DFT results

low-density non-crystalline InGaZnO4 (mass density 5.24 g/cm³), In atom (bonded to 5 O; to 6 O without the defect; 2.35 Å from the defect) at an O vacancy (charge +2; the missing O was bonded to 2 In and 1 Ga; nearest metals In at 2.4 Å, Ga at 2.5 Å, In at 2.6 Å, Ga at 3.2 Å and In at 3.4 Å) by r2SCAN meta-GGA (remark: such values missed their lab check, which had only other elements; a learned potential made the glass) -> ¹¹⁵In NQCC (C_Q) 92 MHz, electric field gradient asymmetry parameter 0.89
amorphous In-Ga-Zn oxide (In:Ga:Zn = 1:2:1), In atom (bonded to 6 O; 3.48 Å from the defect) at interstitial H (charge -1; as H on metal; nearest metals In at 1.8 Å, Ga at 2.2 Å, Ga at 2.7 Å, Zn at 3.1 Å and In at 3.1 Å) by r2SCAN meta-GGA (remark: such values missed their lab check, which had only other elements; a learned potential made the glass; usually not the lowest form at this charge) -> ¹¹⁵In NQCC (C_Q) 99 MHz, electric field gradient asymmetry parameter 0.10
non-crystalline In2O3, In atom (bonded to 5 O; 3.14 Å from the defect) at interstitial H (charge -1; as H on metal; nearest metals In at 1.9 Å, In at 2.0 Å, In at 2.9 Å, In at 3.1 Å and In at 3.1 Å) by LAK on r2SCAN geometries (remark: such values missed their lab check, which had only other elements; a learned potential made the glass; usually not the lowest form at this charge) -> ¹¹⁵In NQCC (C_Q) 139 MHz
amorphous In-Ga oxide (In:Ga = 3:1), In atom (bonded to 6 O at 2.12 to 2.45 Å), defect-free, quenched sample 2 by r2SCAN meta-GGA (remark: such values missed their lab check, which had only other elements; a learned potential made the glass) -> ¹¹⁵In NQCC (C_Q) -150 MHz, electric field gradient asymmetry parameter 0.48
a-InGaZnO (In:Ga:Zn = 4:1:1), In atom (bonded to 6 O at 2.10 to 2.33 Å), defect-free quenched configuration #1 by r2SCAN with semicore states (remark: such values missed their lab check, which had only other elements; a learned potential made the glass; the sign means little, as η is near 1) -> ¹¹⁵In NQCC (C_Q) 179 MHz
a-InGaZnO (In:Ga:Zn = 2:1:2), In atom (bonded to 4 O; to 5 O without the defect; 3.00 Å from the defect) at an O vacancy (charge +2; the missing O was bonded to 1 In, 1 Ga and 1 Zn; nearest metals Zn at 2.3 Å, Ga at 2.7 Å, In at 3.0 Å, In at 3.1 Å and Ga at 3.4 Å) by LAK on r2SCAN geometries (remark: such values missed their lab check, which had only other elements; a learned potential made the glass) -> ¹¹⁵In NQCC (C_Q) -311 MHz
amorphous In-Zn oxide (In:Zn = 1:2), In atom (bonded to 5 O; 3.56 Å from the defect) at interstitial H (charge -1; as a hydroxyl; nearest metals Zn at 2.3 Å, Zn at 2.6 Å, Zn at 2.6 Å, Zn at 2.6 Å and Zn at 2.7 Å) by HSE06 on r2SCAN geometries (remark: such values missed their lab check, which had only other elements; a learned potential made the glass; it may ionize in a larger cell; metals trap two of the electrons, and in HSE06 such forms are almost never as stable as charge +1; the sign means little, as η is near 1) -> ¹¹⁵In NQCC (C_Q) 162 MHz
amorphous In-Zn-O with In:Zn = 1:1, In atom (bonded to 6 O; 3.87 Å from the defect) at an O vacancy (charge +2; the missing O was bonded to 2 In and 1 Zn; nearest metals In at 2.0 Å, In at 2.1 Å, Zn at 2.8 Å, Zn at 3.3 Å and Zn at 3.5 Å) by HSE06 on r2SCAN geometries (remark: such values missed their lab check, which had only other elements; a learned potential made the glass) -> ¹¹⁵In NQCC (C_Q) -159 MHz
a-InGaZnO (In:Ga:Zn = 2:2:1), In atom (bonded to 6 O; 2.64 Å from the defect) at interstitial H (charge -1; as H on metal; nearest metals Ga at 1.5 Å, Ga at 2.5 Å, In at 2.6 Å, In at 3.0 Å and In at 3.1 Å) by HSE06 on r2SCAN geometries (remark: such values missed their lab check, which had only other elements; a learned potential made the glass; usually not the lowest form at this charge; includes a lasting rearrangement of the glass; the sign means little, as η is near 1) -> ¹¹⁵In NQCC (C_Q) -164 MHz
a-InGaZnO (In:Ga:Zn = 5:1:3), In atom (bonded to 4 O; 3.60 Å from the defect) at an O vacancy (charge 0; the missing O was bonded to 1 Ga and 2 Zn; nearest metals Ga at 1.6 Å, Zn at 1.7 Å, Zn at 1.7 Å, Zn at 3.0 Å and Zn at 3.2 Å) by LAK on r2SCAN geometries (remark: such values missed their lab check, which had only other elements; a learned potential made the glass) -> ¹¹⁵In NQCC (C_Q) -287 MHz
a-InGaZnO (In:Ga:Zn = 2:1:1), In atom (bonded to 6 O at 2.10 to 2.42 Å), defect-free quenched configuration #6 by r2SCAN with semicore states (remark: such values missed their lab check, which had only other elements; a learned potential made the glass; the sign means little, as η is near 1) -> ¹¹⁵In NQCC (C_Q) -264 MHz
a-InGaZnO (In:Ga:Zn = 1:3:2), In atom (bonded to 5 O; 2.92 Å from the defect) at an O vacancy (charge +2; the missing O was bonded to 1 In, 1 Ga and 1 Zn; nearest metals Zn at 2.4 Å, In at 2.9 Å, Ga at 3.2 Å, Ga at 3.3 Å and Ga at 3.4 Å) by r2SCAN meta-GGA (remark: such values missed their lab check, which had only other elements; a learned potential made the glass) -> ¹¹⁵In NQCC (C_Q) 448 MHz, electric field gradient asymmetry parameter 0.32
a-InGaZnO (In:Ga:Zn = 3:1:1), In atom (bonded to 5 O; 2.64 Å from the defect) at interstitial H (charge +1; as a hydroxyl; nearest metals Zn at 2.4 Å, Zn at 2.4 Å, In at 2.6 Å, Zn at 2.8 Å and Zn at 2.9 Å) by HSE06 on r2SCAN geometries (remark: such values missed their lab check, which had only other elements; a learned potential made the glass) -> ¹¹⁵In NQCC (C_Q) -159 MHz
amorphous In-Zn-O with In:Zn = 5:1, In atom (bonded to 5 O; 2.29 Å from the defect) at an O vacancy (charge +2; the missing O was bonded to 4 In; nearest metals In at 2.3 Å, In at 2.5 Å, In at 2.6 Å, In at 2.7 Å and Zn at 3.2 Å) by r2SCAN meta-GGA (remark: such values missed their lab check, which had only other elements; a learned potential made the glass) -> ¹¹⁵In NQCC (C_Q) 312 MHz, electric field gradient asymmetry parameter 0.44
amorphous In-Ga oxide (In:Ga = 2:1), In atom (bonded to 5 O; to 6 O without the defect; 2.71 Å from the defect) at an O vacancy (charge 0; the missing O was bonded to 3 In and 1 Ga; nearest metals In at 1.7 Å, In at 2.0 Å, Ga at 2.2 Å, In at 2.7 Å and Ga at 3.3 Å) by HSE06 on r2SCAN geometries (remark: such values missed their lab check, which had only other elements; a learned potential made the glass; includes a lasting rearrangement of the glass) -> ¹¹⁵In NQCC (C_Q) 262 MHz
a-InGaZnO (In:Ga:Zn = 3:1:2), In atom (bonded to 6 O; 3.93 Å from the defect) at an O vacancy holding one H (charge -1; as H on metal; the missing O was bonded to 2 In and 1 Ga; nearest metals Ga at 1.8 Å, In at 2.2 Å, In at 2.4 Å, Ga at 3.4 Å and Zn at 3.5 Å) by HSE06 on r2SCAN geometries (remark: such values missed their lab check, which had only other elements; a learned potential made the glass; it may ionize in a larger cell; metals trap two of the electrons, and in HSE06 such forms are almost never as stable as charge +1; the sign means little, as η is near 1) -> ¹¹⁵In NQCC (C_Q) -272 MHz
amorphous In-Ga-Zn oxide (In:Ga:Zn = 10:1:1), In atom (bonded to 5 O; 3.28 Å from the defect) at an O vacancy (charge +2; the missing O was bonded to 3 In and 1 Zn; nearest metals In at 2.5 Å, In at 2.5 Å, In at 2.6 Å, Zn at 2.7 Å and In at 3.3 Å) by LAK on r2SCAN geometries (remark: such values missed their lab check, which had only other elements; a learned potential made the glass) -> ¹¹⁵In NQCC (C_Q) 141 MHz
amorphous In-Ga-O with In:Ga = 1:1, In atom (bonded to 6 O; 3.05 Å from the defect) at interstitial H (charge -1; as a hydroxyl; nearest metals In at 2.4 Å, In at 2.5 Å, Ga at 2.8 Å, In at 2.9 Å and In at 3.0 Å) by HSE06 on r2SCAN geometries (remark: such values missed their lab check, which had only other elements; a learned potential made the glass; it may ionize in a larger cell; metals trap two of the electrons, and in HSE06 such forms are almost never as stable as charge +1; includes a lasting rearrangement of the glass) -> ¹¹⁵In NQCC (C_Q) -181 MHz
a-InGaZnO (In:Ga:Zn = 5:1:6), In atom (with a share of the trapped electrons; neighbours O at 2.07, 2.20 and 2.41 Å; H at 2.19 Å; nearest metal Zn at 2.61 Å; 2.18 Å from the defect) at an O vacancy holding one H (charge -1; as H on metal; the missing O was bonded to 1 In, 1 Ga and 1 Zn; nearest metals Ga at 1.6 Å, In at 2.2 Å, Zn at 2.9 Å, In at 3.3 Å and In at 3.5 Å) by LAK on r2SCAN geometries (remark: such values missed their lab check, which had only other elements; a learned potential made the glass; it may ionize in a larger cell; metals trap two of the electrons, and in HSE06 such forms are almost never as stable as charge +1) -> ¹¹⁵In NQCC (C_Q) -296 MHz, electric field gradient asymmetry parameter 0.42
amorphous In-Ga-Zn oxide (In:Ga:Zn = 3:2:1), In atom (bonded to 5 O; 3.62 Å from the defect) at an O vacancy (charge +2; the missing O was bonded to 2 In and 1 Ga; nearest metals In at 2.2 Å, Ga at 2.3 Å, In at 2.6 Å, In at 3.0 Å and Ga at 3.4 Å) by r2SCAN meta-GGA (remark: such values missed their lab check, which had only other elements; a learned potential made the glass) -> ¹¹⁵In NQCC (C_Q) -272 MHz, electric field gradient asymmetry parameter 0.81
amorphous In-Zn oxide (In:Zn = 2:1), In atom (bonded to 6 O; 3.38 Å from the defect) at interstitial H (charge +1; as a hydroxyl; nearest metals In at 2.4 Å, In at 2.7 Å, In at 2.8 Å, In at 2.9 Å and In at 3.3 Å) by r2SCAN meta-GGA (remark: such values missed their lab check, which had only other elements; a learned potential made the glass) -> ¹¹⁵In NQCC (C_Q) 324 MHz, electric field gradient asymmetry parameter 0.53
amorphous In-Ga oxide (In:Ga = 1:2), In atom (bonded to 5 O; 2.74 Å from the defect) at an O vacancy holding one H (charge +1; as H on metal; the missing O was bonded to 2 In and 2 Ga; nearest metals Ga at 1.8 Å, Ga at 2.2 Å, In at 2.3 Å, In at 2.7 Å and Ga at 3.5 Å) by LAK on r2SCAN geometries (remark: such values missed their lab check, which had only other elements; a learned potential made the glass; includes a lasting rearrangement of the glass) -> ¹¹⁵In NQCC (C_Q) 472 MHz
a-InGaZnO (In:Ga:Zn = 1:1:2), In atom (bonded to 5 O and 1 H; to 6 O without the defect; 1.88 Å from the defect) at an O vacancy holding one H (charge -1; as H on metal; the missing O was bonded to 3 In and 1 Zn; nearest metals Zn at 1.9 Å, In at 2.2 Å, In at 2.6 Å, In at 3.1 Å and Zn at 3.7 Å) by r2SCAN meta-GGA (remark: such values missed their lab check, which had only other elements; a learned potential made the glass; metals trap two of the electrons, and in HSE06 such forms are almost never as stable as charge +1; includes a lasting rearrangement of the glass) -> ¹¹⁵In NQCC (C_Q) 200 MHz, electric field gradient asymmetry parameter 0.78